Calculated properties

crystal & symmetry & system & functional & remark & surface energy [J/m2] \\
\hline
ScRe2Os2B3C2 & P63/mmc & (20-21) surface & DFT-r2SCAN & - & 2.94 \\
ScNi4P2 & Cmmm & (041) surface, no spin & DFT-r2SCAN & - & 1.53 \\
(211) cubic Fe3Al surface & Pm-3n & - & DFT-r2SCAN & - & 2.02 \\
(11-28) hexagonal Y2PdAs2 surface & P6_3/mmc & - & DFT-r2SCAN & - & 1.11 \\
(0001) beta-TeO3 surface & - & - & DFT-r2SCAN & may be polar & 2.98 \\
(201) cubic SrPdSi surface & P2_13 & - & DFT-r2SCAN & - & 1.06 \\
(201) monoclinic Fe7Al surface & C2/m & - & DFT-r2SCAN & - & 2.42 \\
(100) tetragonal Ti4MnAl3 surface & P4/mmm & - & DFT-r2SCAN & - & 2.00 \\
(001) tetragonal InVO4 surface & I4_1/a & - & DFT-PBEsol & - & 0.55 \\
(021) monoclinic Mg4NiMn3O8 surface & C2/m & - & r2SCAN+U & - & 1.69 \\
(013) orthorhombic MnAlSi surface & Pnma & ISPIN = 1 & DFT-r2SCAN & - & 2.39 \\
(0001) rhombohedral K2Si2B6O surface & R-3m & - & DFT-r2SCAN & - & 0.86 \\
(111) orthorhombic Cs3AgI2 surface & Cmcm & - & DFT-r2SCAN & - & 0.10 \\
CaCeBiAuO6 & Pm & (010) surface & DFT-r2SCAN & - & 1.07 \\
(10-11) rhombohedral HfN surface & R-3m & - & DFT-PBEsol & - & 2.38 \\
(10-10) hexagonal CuZr2N3 surface & P6_3/mmc & - & DFT-r2SCAN & - & 1.51 \\